Simulation summary

| Compound | Space group | Functional | Result |
|---|---|---|---|
| LaScGe2O7 | C2 | DFT (r2SCAN) | one-dimensional r.m.s. amplitude of vibration of lanthanum atoms at 298 K 0.080 Å; one-dimensional r.m.s. amplitude of vibration of scandium atoms at 298 K 0.071 Å; one-dimensional r.m.s. amplitude of vibration of germanium atoms at 298 K 0.067 Å; one-dimensional r.m.s. amplitude of vibration of oxygen atoms at 298 K 0.094 Å |
| CaCoN3 | C2/m | DFT (r2SCAN) | one-dimensional r.m.s. amplitude of vibration of calcium atoms at 298 K 0.098 Å; one-dimensional r.m.s. amplitude of vibration of cobalt atoms at 298 K 0.102 Å; one-dimensional r.m.s. amplitude of vibration of nitrogen atoms at 298 K 0.115 Å |
| Tl3PO4 | P63 | DFT (r2SCAN) | one-dimensional r.m.s. amplitude of vibration of thallium atoms at 298 K 0.153 Å; one-dimensional r.m.s. amplitude of vibration of phosphorus atoms at 298 K 0.120 Å; one-dimensional r.m.s. amplitude of vibration of oxygen atoms at 298 K 0.157 Å |
| ZnSnSbP | Cc | r2SCAN+rVV10 | one-dimensional r.m.s. amplitude of vibration of zinc atoms at 298 K 0.111 Å; one-dimensional r.m.s. amplitude of vibration of tin atoms at 298 K 0.098 Å; one-dimensional r.m.s. amplitude of vibration of antimony atoms at 298 K 0.099 Å; one-dimensional r.m.s. amplitude of vibration of phosphorus atoms at 298 K 0.095 Å |
| Mg3In2S6 | R3 | r2SCAN+rVV10 | one-dimensional r.m.s. amplitude of vibration of magnesium atoms at 298 K 0.122 Å; one-dimensional r.m.s. amplitude of vibration of indium atoms at 298 K 0.117 Å; one-dimensional r.m.s. amplitude of vibration of sulfur atoms at 298 K 0.119 Å |
| CdIn4P4Se | R3m | r2SCAN+rVV10 | one-dimensional r.m.s. amplitude of vibration of cadmium atoms at 298 K 0.138 Å; one-dimensional r.m.s. amplitude of vibration of indium atoms at 298 K 0.107 Å; one-dimensional r.m.s. amplitude of vibration of phosphorus atoms at 298 K 0.102 Å; one-dimensional r.m.s. amplitude of vibration of selenium atoms at 298 K 0.119 Å |
| CuGaCl4 | P-42c | DFT (r2SCAN) | one-dimensional r.m.s. amplitude of vibration of copper atoms at 298 K 0.192 Å; one-dimensional r.m.s. amplitude of vibration of gallium atoms at 298 K 0.145 Å; one-dimensional r.m.s. amplitude of vibration of chlorine atoms at 298 K 0.174 Å |
| tugtupite (Na4BeAlSi4O12Cl) | - | DFT (r2SCAN) | one-dimensional r.m.s. amplitude of vibration of sodium atoms at 298 K 0.122 Å; one-dimensional r.m.s. amplitude of vibration of beryllium atoms at 298 K 0.082 Å; one-dimensional r.m.s. amplitude of vibration of aluminum atoms at 298 K 0.075 Å; one-dimensional r.m.s. amplitude of vibration of silicon atoms at 298 K 0.072 Å; one-dimensional r.m.s. amplitude of vibration of oxygen atoms at 298 K 0.096 Å; one-dimensional r.m.s. amplitude of vibration of chlorine atoms at 298 K 0.142 Å |
| beta-Li3PO4 | - | DFT (r2SCAN) | one-dimensional r.m.s. amplitude of vibration of lithium atoms at 298 K 0.103 Å; one-dimensional r.m.s. amplitude of vibration of phosphorus atoms at 298 K 0.068 Å; one-dimensional r.m.s. amplitude of vibration of oxygen atoms at 298 K 0.086 Å |
| CuPtF6 | Cc | DFT (r2SCAN) | one-dimensional r.m.s. amplitude of vibration of copper atoms at 298 K 0.091 Å; one-dimensional r.m.s. amplitude of vibration of platinum atoms at 298 K 0.083 Å; one-dimensional r.m.s. amplitude of vibration of fluorine atoms at 298 K 0.114 Å |
| Al2Se3 | Imm2 | r2SCAN+rVV10 | one-dimensional r.m.s. amplitude of vibration of aluminum atoms at 298 K 0.105 Å; one-dimensional r.m.s. amplitude of vibration of selenium atoms at 298 K 0.107 Å |
| PbNi(SeO3)2 | Cmc21 | r2SCAN+U | one-dimensional r.m.s. amplitude of vibration of lead atoms at 298 K 0.112 Å; one-dimensional r.m.s. amplitude of vibration of nickel atoms at 298 K 0.085 Å; one-dimensional r.m.s. amplitude of vibration of selenium atoms at 298 K 0.087 Å; one-dimensional r.m.s. amplitude of vibration of oxygen atoms at 298 K 0.110 Å |
| ordered CdSnSb1.5As0.5 | C2 | r2SCAN+rVV10 | one-dimensional r.m.s. amplitude of vibration of cadmium atoms at 298 K 0.148 Å; one-dimensional r.m.s. amplitude of vibration of tin atoms at 298 K 0.118 Å; one-dimensional r.m.s. amplitude of vibration of antimony atoms at 298 K 0.122 Å; one-dimensional r.m.s. amplitude of vibration of arsenic atoms at 298 K 0.119 Å |
| HoCrO4 | I4122 | r2SCAN+U | one-dimensional r.m.s. amplitude of vibration of holmium atoms at 298 K 0.067 Å; one-dimensional r.m.s. amplitude of vibration of chromium atoms at 298 K 0.065 Å; one-dimensional r.m.s. amplitude of vibration of oxygen atoms at 298 K 0.094 Å |
| Ag3GeF7 | Cm | DFT (r2SCAN) | one-dimensional r.m.s. amplitude of vibration of silver atoms at 298 K 0.175 Å; one-dimensional r.m.s. amplitude of vibration of germanium atoms at 298 K 0.128 Å; one-dimensional r.m.s. amplitude of vibration of fluorine atoms at 298 K 0.184 Å |
| BaAgAuSnSe4 | C2 | r2SCAN+rVV10 | one-dimensional r.m.s. amplitude of vibration of silver atoms at 298 K 0.179 Å; one-dimensional r.m.s. amplitude of vibration of barium atoms at 298 K 0.138 Å; one-dimensional r.m.s. amplitude of vibration of gold atoms at 298 K 0.150 Å; one-dimensional r.m.s. amplitude of vibration of tin atoms at 298 K 0.118 Å; one-dimensional r.m.s. amplitude of vibration of selenium atoms at 298 K 0.131 Å |
| ordered CdSiAs0.5P1.5 | C2 | DFT (r2SCAN) | one-dimensional r.m.s. amplitude of vibration of cadmium atoms at 298 K 0.111 Å; one-dimensional r.m.s. amplitude of vibration of silicon atoms at 298 K 0.082 Å; one-dimensional r.m.s. amplitude of vibration of arsenic atoms at 298 K 0.088 Å; one-dimensional r.m.s. amplitude of vibration of phosphorus atoms at 298 K 0.087 Å |
| Ga2Se2S | Imm2 | r2SCAN+rVV10 | one-dimensional r.m.s. amplitude of vibration of gallium atoms at 298 K 0.106 Å; one-dimensional r.m.s. amplitude of vibration of selenium atoms at 298 K 0.102 Å; one-dimensional r.m.s. amplitude of vibration of sulfur atoms at 298 K 0.118 Å |
| BaGa2Se4 | I422 | r2SCAN+rVV10 | one-dimensional r.m.s. amplitude of vibration of barium atoms at 298 K 0.118 Å; one-dimensional r.m.s. amplitude of vibration of gallium atoms at 298 K 0.110 Å; one-dimensional r.m.s. amplitude of vibration of selenium atoms at 298 K 0.114 Å |
| AgGaGeO4 | I-4 | DFT (r2SCAN) | one-dimensional r.m.s. amplitude of vibration of silver atoms at 298 K 0.138 Å; one-dimensional r.m.s. amplitude of vibration of gallium atoms at 298 K 0.090 Å; one-dimensional r.m.s. amplitude of vibration of germanium atoms at 298 K 0.089 Å; one-dimensional r.m.s. amplitude of vibration of oxygen atoms at 298 K 0.112 Å |
| Cu2ZnSnSe3S | P1 | DFT (r2SCAN) | one-dimensional r.m.s. amplitude of vibration of copper atoms at 298 K 0.130 Å; one-dimensional r.m.s. amplitude of vibration of zinc atoms at 298 K 0.115 Å; one-dimensional r.m.s. amplitude of vibration of tin atoms at 298 K 0.097 Å; one-dimensional r.m.s. amplitude of vibration of selenium atoms at 298 K 0.100 Å; one-dimensional r.m.s. amplitude of vibration of sulfur atoms at 298 K 0.100 Å |
| ZnTe | P6_3mc | r2SCAN+rVV10 | one-dimensional r.m.s. amplitude of vibration of zinc atoms at 298 K 0.125 Å; one-dimensional r.m.s. amplitude of vibration of tellurium atoms at 298 K 0.108 Å |
| ZnInGaSeS3 | P1 | DFT (r2SCAN) | one-dimensional r.m.s. amplitude of vibration of zinc atoms at 298 K 0.112 Å; one-dimensional r.m.s. amplitude of vibration of indium atoms at 298 K 0.105 Å; one-dimensional r.m.s. amplitude of vibration of gallium atoms at 298 K 0.104 Å; one-dimensional r.m.s. amplitude of vibration of selenium atoms at 298 K 0.103 Å; one-dimensional r.m.s. amplitude of vibration of sulfur atoms at 298 K 0.105 Å |
| GaNbO4 | Pnc2 | DFT (r2SCAN) | one-dimensional r.m.s. amplitude of vibration of gallium atoms at 298 K 0.069 Å; one-dimensional r.m.s. amplitude of vibration of niobium atoms at 298 K 0.059 Å; one-dimensional r.m.s. amplitude of vibration of oxygen atoms at 298 K 0.073 Å |